Computed values

| compound | system | theory | potential energy over the perfect crystal's (at 2.66 fs) [eV] | potential energy over the perfect crystal's (at 3.76 fs) [eV] | potential energy over the perfect crystal's (at 5.73 fs) [eV] | potential energy over the perfect crystal's (at 8.14 fs) [eV] | potential energy over the perfect crystal's (at 11.53 fs) [eV] | potential energy over the perfect crystal's (at 18.23 fs) [eV] |
|---|---|---|---|---|---|---|---|---|
| BN | nitrogen recoil atom, hexagonal BN structure, atom with 3 B neighbours, 192 atoms at 0 K, lattice from r2SCAN+rVV10, recoil direction [0.76 -1 0.24 -0.22] (24° from a bond), passing 0.6 Å from the B atom 1.3 Å along the path, one run with a 32.6 eV recoil | r2SCAN molecular dynamics | 9.87 | 13.87 | 10.76 | 13.71 | 17.50 | 20.79 |